First-principles data

r2SCAN+rVV10 predicts that Ba3O (space group Cmme) has a formation energy from the elements of -1.4 eV per atom.
DFT-r2SCAN predicts that Cu2BeSiSe4 (space group I-4) has a V/N of 20 Å3/atom.
DFT-r2SCAN predicts that hexagonal perovskite Ba3MgIr2O9 has a rigidity modulus of 59 GPa and a Young's modulus (Y) of 152 GPa.
DFT-HSE06 gives Na2Zn2S3 (space group P21/c) a formation energy from the elements of -1.0 eV per atom.
r2SCAN+rVV10 gives a (2-10)-oriented Ca35PtN12Te18 surface (space group P1) a γ_surf of 0.7 J m-2.
DFT-PBEsol gives TiCuAl (space group Imma) a maximum atomic magnetic moment μ_max of 0.65 Bohr magnetons, a saturation magnetic polarisation Js of 0.24 T, a magnitude of the spin polarisation of the Fermi-level density of states of 21 % and a min(E_non-FM) − EFM of 11 meV per magnetic atom.
DFT-r2SCAN predicts that a (102)-oriented orthorhombic molybdenum hemicarbide surface has a γ_surf of 2.7 J m-2.
vdW-DF3-opt2 gives GeSe2 (space group P-3m1) a V/N of 23 Å3/atom.